Simulation summary

tetragonal Al3NiPt2 (space group No. 115) by LAK → density of states within about 0.2 eV of the Fermi level 0.477 states/eV per atom
VNiSi (space group P63/mmc) by PBEsol+SOC → density of states within about 0.2 eV of the Fermi level 0.958 states/eV per atom
tetragonal BeCuSe2 (space group No. 122), under uniaxial strain of -1% in the [110] direction by HSE → density of states within about 0.2 eV of the Fermi level 0.505 states/eV per atom
monoclinic Ir2PtCoSi4 (space group No. 6) by WC → density of states within about 0.2 eV of the Fermi level 0.254 states/eV per atom
NiAs-type TiTe, 4.5 GPa by N12 → density of states within about 0.2 eV of the Fermi level 0.498 states/eV per atom, mean Fermi velocity 2.313 10⁵ m/s
cubic NiFe3N4 (space group No. 215) by WC → density of states within about 0.2 eV of the Fermi level 0.601 states/eV per atom
monoclinic Mo2TaS3Se3 (space group No. 8) by r²SCAN+D3(BJ) → density of states within about 0.2 eV of the Fermi level 0.289 states/eV per atom
rock-salt HgO (space group No. 225), starting from the I4/mmm structure by MS-PBEl → density of states within about 0.2 eV of the Fermi level 0.400 states/eV per atom, mean Fermi velocity 3.103 10⁵ m/s, energy relative to the rocksalt structure 0.00 meV/atom
monoclinic Cu3Ir (space group No. 12) by GGA-PBEsol → density of states within about 0.2 eV of the Fermi level 0.674 states/eV per atom, mean Fermi velocity 3.917 10⁵ m/s
tetragonal AlMoGe (space group No. 107) by r²SCAN → density of states within about 0.2 eV of the Fermi level 0.594 states/eV per atom, mean Fermi velocity 3.126 10⁵ m/s
tetragonal InRh2Mn (space group No. 123), -1% biaxial strain parallel to (001) by LAK → density of states within about 0.2 eV of the Fermi level 0.261 states/eV per atom, mean Fermi velocity 6.522 10⁵ m/s, spin polarisation near the Fermi level 16.83 %, largest spin moment on one atom 3.971 μB
rhombohedral CoLa2CaO6 (space group No. 148) by vdW-DF-cx → density of states within about 0.2 eV of the Fermi level 0.602 states/eV per atom, spin polarisation near the Fermi level -99.92 %, largest spin moment on one atom 0.756 μB
Co3Al2 (space group P4/mmm), +1.5% biaxial strain in the (001) plane by LDA → density of states within about 0.2 eV of the Fermi level 0.759 states/eV per atom, spin polarisation near the Fermi level -41.90 %, largest spin moment on one atom 1.736 μB
rhombohedral VHfRu2N4 (space group No. 160) by WC → density of states within about 0.2 eV of the Fermi level 0.409 states/eV per atom, spin polarisation near the Fermi level 87.28 %, largest spin moment on one atom 1.010 μB
hexagonal PbCdLa (space group No. 186) by LAK → density of states within about 0.2 eV of the Fermi level 0.591 states/eV per atom
hexagonal W3N (space group No. 182) by vdW-DF-cx → density of states within about 0.2 eV of the Fermi level 0.538 states/eV per atom
orthorhombic Co2Pt3Mo3 (space group No. 25), [001], [100] shear strain component = +1.5% by r²SCAN → density of states within about 0.2 eV of the Fermi level 0.773 states/eV per atom, spin polarisation near the Fermi level -20.54 %, largest spin moment on one atom 1.823 μB
orthorhombic MoTaCr2C4 (space group No. 25), under uniaxial strain of -0.75% in the [010] direction by LDA → density of states within about 0.2 eV of the Fermi level 0.482 states/eV per atom
hexagonal Sn2In3PtSr3 (space group No. 189), +1% strain along the [0001] axis, no transverse cell relaxation by mBEEF → density of states within about 0.2 eV of the Fermi level 0.371 states/eV per atom
Zr3CuAs (space group Cmcm) by vdW-DF-C09 → density of states within about 0.2 eV of the Fermi level 0.854 states/eV per atom
cubic IrV3N (space group No. 221) by r²SCAN → density of states within about 0.2 eV of the Fermi level 0.748 states/eV per atom, shear modulus (Hill average) 118.8 GPa, Young's modulus (Hill average) 312.8 GPa, elastic constant C11 485.1 GPa, elastic constant C12 183.5 GPa, elastic constant C44 101.2 GPa
orthorhombic In5Zn (space group No. 65) by LDA → density of states within about 0.2 eV of the Fermi level 0.450 states/eV per atom
tetragonal TaW5 (space group No. 123), +2% equibiaxial strain in (001), other strain components zero by SG4 → density of states within about 0.2 eV of the Fermi level 0.388 states/eV per atom, energy relative to the unstrained cell 26.61 meV/atom, mean in-plane stress, positive in tension 12.79 GPa
PbCd4S3Se2 (space group I4mm) by r²SCAN → density of states within about 0.2 eV of the Fermi level 0.067 states/eV per atom
trigonal Pt7Ir2 (space group No. 162) by r²SCAN+rVV10 → density of states within about 0.2 eV of the Fermi level 1.560 states/eV per atom
monoclinic ReVSe4 (space group No. 8), 2 GPa by LDA → density of states within about 0.2 eV of the Fermi level 0.401 states/eV per atom
tetragonal NiPdPt2Fe2 (space group No. 99) by LDA → density of states within about 0.2 eV of the Fermi level 1.128 states/eV per atom, spin polarisation near the Fermi level -18.18 %, largest spin moment on one atom 2.702 μB
orthorhombic PtNb2Zr (space group No. 40), 3 GPa by r²SCAN → density of states within about 0.2 eV of the Fermi level 0.600 states/eV per atom
hexagonal CuAgSe (space group No. 194) by TASK → density of states within about 0.2 eV of the Fermi level 0.034 states/eV per atom
tetragonal Ir3MoTi4 (space group No. 139) by HSE → density of states within about 0.2 eV of the Fermi level 0.407 states/eV per atom, elastic constant C11 384.6 GPa, elastic constant C12 169.6 GPa, elastic constant C13 158.9 GPa, elastic constant C33 452.3 GPa, elastic constant C44 110.7 GPa
Sn4C2TeSe (space group P-6m2), at 9 GPa by HISS (remark: doubtful) → density of states within about 0.2 eV of the Fermi level 0.249 states/eV per atom
rock-salt GaSb by r²SCAN+SOC → density of states within about 0.2 eV of the Fermi level 0.480 states/eV per atom, mean Fermi velocity 11.79 10⁵ m/s